{"compound": "diamond (Fd-3m) with Tl_C defects at a concentration of 2.8×10²¹ cm⁻³ (site fraction 1.56%)", "system": "periodic neutral impurities, r2SCAN lattice of the undoped host", "method": "r2SCAN", "average relative lattice constant change expected on relaxing the supercell [%]": 1.731, "doping-induced linear strain coefficient β (ε = βN) [Å3]": 6.25}